Crystal & Space group & System & Method & Remark & Isotropic ⁶⁹Ga hyperfine coupling a [MHz] & Axial ⁶⁹Ga hyperfine coupling b (A∥ = a + 2b) [MHz] \\
\hline
wurtzite gallium mononitride & P63mc, No. 186 & (B_Ga–Mn_Ga) defect complex, charge +2, spin 1, about Cs symmetry, nucleus: Ga with 4 N at 1.93 to 2.01 Å, 3.18 Å from the atom with the most spin, mean of 2 alike & DD-PBE0 on HSE06 geometries & the isotropic part lacks core polarization & 27.4 & 2.28 \\